Simulation summary

## orthorhombic antiperovskite Ba$_3$SiO
r²SCAN+rVV10 results
electric field gradient V$_{zz}$ at Si: 0.98 ×10²¹ V/m²
Si quadrupolar asymmetry parameter η$_Q$: 0.96
electric field gradient V$_{zz}$ at O: -0.196 ×10²¹ V/m²
O quadrupolar asymmetry parameter η$_Q$: 0.99
magnitude of the O quadrupole coupling constant: 0.121 MHz
highest-frequency O NQR line: 0.032 MHz

## PuMnTlCl$_6$ in P-31c, no. 163
r²SCAN+U results
electric field gradient V$_{zz}$ at Tl: -2.25 ×10²¹ V/m²
Tl quadrupolar asymmetry parameter η$_Q$: 0.25
electric field gradient V$_{zz}$ at Mn: -0.186 ×10²¹ V/m²
Mn quadrupolar asymmetry parameter η$_Q$: 0.81
magnitude of the Mn quadrupole coupling constant: 1.49 MHz
highest-frequency Mn NQR line: 0.406 MHz

## IrCuTeO$_6$ in C2/c, no. 15
r²SCAN+U results
electric field gradient V$_{zz}$ at Cu: -19.7 ×10²¹ V/m²
Cu quadrupolar asymmetry parameter η$_Q$: 0.52
magnitude of the Cu quadrupole coupling constant: 105 MHz
highest-frequency Cu NQR line: 54.6 MHz
electric field gradient V$_{zz}$ at Te: 8.04 ×10²¹ V/m²
Te quadrupolar asymmetry parameter η$_Q$: 0.59

## Mo$_2$NpNaO$_8$ in I-4, no. 82
r²SCAN+U results
electric field gradient V$_{zz}$ at Na: -0.30 ×10²¹ V/m²
Na quadrupolar asymmetry parameter η$_Q$: 0.27
magnitude of the Na quadrupole coupling constant: 0.757 MHz
highest-frequency Na NQR line: 0.383 MHz

## Al$_3$RhLa$_3$Ge$_2$ in P-62m, no. 189
DFT-r2SCAN results
electric field gradient V$_{zz}$ at Al: -2.89 ×10²¹ V/m²
Al quadrupolar asymmetry parameter η$_Q$: 0.13
magnitude of the Al quadrupole coupling constant: 10.2 MHz
highest-frequency Al NQR line: 3.06 MHz
electric field gradient V$_{zz}$ at Ge: -13.5 ×10²¹ V/m²
Ge quadrupolar asymmetry parameter η$_Q$: 0.00

## Ni(IO$_3$)$_2$·4H$_2$O in P2$_1$/c, no. 14
r²SCAN+rVV10 results
electric field gradient V$_{zz}$ at Ni: -3.47 ×10²¹ V/m²
Ni quadrupolar asymmetry parameter η$_Q$: 0.78
magnitude of the Ni quadrupole coupling constant: 13.6 MHz
highest-frequency Ni NQR line: 7.46 MHz
electric field gradient V$_{zz}$ at I: -55.1 ×10²¹ V/m²
I quadrupolar asymmetry parameter η$_Q$: 0.10

## V$_2$TiCrO$_6$ in R3, no. 146
r²SCAN+U results
electric field gradient V$_{zz}$ at Cr: -0.47 ×10²¹ V/m²
Cr quadrupolar asymmetry parameter η$_Q$: 0.00
magnitude of the Cr quadrupole coupling constant: 1.72 MHz
highest-frequency Cr NQR line: 0.859 MHz
electric field gradient V$_{zz}$ at Ti: 0.26 ×10²¹ V/m²
Ti quadrupolar asymmetry parameter η$_Q$: 0.00

## WLaC$_2$ in Pnma, no. 62
DFT-r2SCAN results
electric field gradient V$_{zz}$ at La: 10.6 ×10²¹ V/m²
La quadrupolar asymmetry parameter η$_Q$: 0.61
magnitude of the La quadrupole coupling constant: 52.9 MHz
highest-frequency La NQR line: 10.9 MHz
electric field gradient V$_{zz}$ at W: -17.3 ×10²¹ V/m²
W quadrupolar asymmetry parameter η$_Q$: 0.46

## Cs3K3CaI8 in R-3m
r²SCAN+rVV10 results
electric field gradient V$_{zz}$ at Cs: -5.40 ×10²¹ V/m²
Cs quadrupolar asymmetry parameter η$_Q$: 0.28
magnitude of the Cs quadrupole coupling constant: 0.448 MHz
highest-frequency Cs NQR line: 0.095 MHz
electric field gradient V$_{zz}$ at K: 0.65 ×10²¹ V/m²
K quadrupolar asymmetry parameter η$_Q$: 0.37

## AuAg$_2$ in Immm, no. 71
DFT-r2SCAN results
electric field gradient V$_{zz}$ at Ag: 1.54 ×10²¹ V/m²
Ag quadrupolar asymmetry parameter η$_Q$: 0.26

## Ni2PdAl2 in P4/mbm
DFT-r2SCAN results
electric field gradient V$_{zz}$ at Ni: 2.59 ×10²¹ V/m²
Ni quadrupolar asymmetry parameter η$_Q$: 0.66
magnitude of the Ni quadrupole coupling constant: 10.2 MHz
highest-frequency Ni NQR line: 5.43 MHz
electric field gradient V$_{zz}$ at Al: -2.07 ×10²¹ V/m²
Al quadrupolar asymmetry parameter η$_Q$: 0.98

## Ir$_5$Y$_2$GeB$_2$ in P4/mbm, no. 127
DFT-r2SCAN results
electric field gradient V$_{zz}$ at Y: -5.44 ×10²¹ V/m²
Y quadrupolar asymmetry parameter η$_Q$: 0.37
electric field gradient V$_{zz}$ at Ge: 5.13 ×10²¹ V/m²
Ge quadrupolar asymmetry parameter η$_Q$: 0.00
magnitude of the Ge quadrupole coupling constant: 24.3 MHz
highest-frequency Ge NQR line: 4.05 MHz

## FeAgO$_3$ in R-3, no. 148
r²SCAN+U results
electric field gradient V$_{zz}$ at Ag: -0.33 ×10²¹ V/m²
Ag quadrupolar asymmetry parameter η$_Q$: 0.00
electric field gradient V$_{zz}$ at Fe: 1.20 ×10²¹ V/m²
Fe quadrupolar asymmetry parameter η$_Q$: 0.00
electric field gradient V$_{zz}$ at O: -6.78 ×10²¹ V/m²
O quadrupolar asymmetry parameter η$_Q$: 0.69

## GaCo$_2$La$_2$C in Immm, no. 71
DFT-r2SCAN results
electric field gradient V$_{zz}$ at C: -3.13 ×10²¹ V/m²
C quadrupolar asymmetry parameter η$_Q$: 0.02

## NbBiSe in C2/m, no. 12
DFT-r2SCAN results
electric field gradient V$_{zz}$ at Bi: -66.2 ×10²¹ V/m²
Bi quadrupolar asymmetry parameter η$_Q$: 0.49
magnitude of the Bi quadrupole coupling constant: 676 MHz
highest-frequency Bi NQR line: 110 MHz
electric field gradient V$_{zz}$ at Nb: 2.61 ×10²¹ V/m²
Nb quadrupolar asymmetry parameter η$_Q$: 0.04

## RaUO4 in Pbcm
DFT-r2SCAN results
electric field gradient V$_{zz}$ at Ra: 13.7 ×10²¹ V/m²
Ra quadrupolar asymmetry parameter η$_Q$: 0.61
electric field gradient V$_{zz}$ at U: 45.2 ×10²¹ V/m²
U quadrupolar asymmetry parameter η$_Q$: 0.38

## K$_8$HI$_4$Br$_3$ in R-3m, no. 166
r²SCAN+rVV10 results
electric field gradient V$_{zz}$ at H: -0.008 ×10²¹ V/m²
H quadrupolar asymmetry parameter η$_Q$: 0.00
magnitude of the H quadrupole coupling constant: 0.0005 MHz
highest-frequency H NQR line: 0.0004 MHz
electric field gradient V$_{zz}$ at Br: -2.47 ×10²¹ V/m²
Br quadrupolar asymmetry parameter η$_Q$: 0.61

## Tl$_4$GeCl$_6$ in Cc, no. 9
r²SCAN+rVV10 results
electric field gradient V$_{zz}$ at Ge: -11.1 ×10²¹ V/m²
Ge quadrupolar asymmetry parameter η$_Q$: 0.30
magnitude of the Ge quadrupole coupling constant: 52.4 MHz
highest-frequency Ge NQR line: 8.67 MHz

## CoWB in Pnma, no. 62
DFT-r2SCAN results
electric field gradient V$_{zz}$ at B: -0.30 ×10²¹ V/m²
B quadrupolar asymmetry parameter η$_Q$: 0.39
magnitude of the B quadrupole coupling constant: 0.298 MHz
highest-frequency B NQR line: 0.153 MHz

## SnGa$_4$Ag in C2/m, no. 12
DFT-r2SCAN results
electric field gradient V$_{zz}$ at Ag: 2.91 ×10²¹ V/m²
Ag quadrupolar asymmetry parameter η$_Q$: 0.80
electric field gradient V$_{zz}$ at Sn: -6.20 ×10²¹ V/m²
Sn quadrupolar asymmetry parameter η$_Q$: 0.67

## Sc4Nb2In3C3 in C2/c
DFT-r2SCAN results
electric field gradient V$_{zz}$ at Nb: 5.93 ×10²¹ V/m²
Nb quadrupolar asymmetry parameter η$_Q$: 0.52
magnitude of the Nb quadrupole coupling constant: 45.9 MHz
highest-frequency Nb NQR line: 7.47 MHz

## CuSrBaSi$_3$ in Fmmm, no. 69
DFT-r2SCAN results
electric field gradient V$_{zz}$ at Ba: 7.06 ×10²¹ V/m²
Ba quadrupolar asymmetry parameter η$_Q$: 0.81
magnitude of the Ba quadrupole coupling constant: 40.3 MHz
highest-frequency Ba NQR line: 22.3 MHz
electric field gradient V$_{zz}$ at Sr: -1.80 ×10²¹ V/m²
Sr quadrupolar asymmetry parameter η$_Q$: 0.25

## W$_3$TiTl$_2$O$_{12}$ in R-3m, no. 166
DFT-r2SCAN results
electric field gradient V$_{zz}$ at W: -25.3 ×10²¹ V/m²
W quadrupolar asymmetry parameter η$_Q$: 0.41

## Au$_2$RhMn in P4/mmm, no. 123
DFT-r2SCAN results
electric field gradient V$_{zz}$ at Mn: 1.88 ×10²¹ V/m²
Mn quadrupolar asymmetry parameter η$_Q$: 0.00
magnitude of the Mn quadrupole coupling constant: 15.0 MHz
highest-frequency Mn NQR line: 4.51 MHz
electric field gradient V$_{zz}$ at Rh: -1.60 ×10²¹ V/m²
Rh quadrupolar asymmetry parameter η$_Q$: 0.00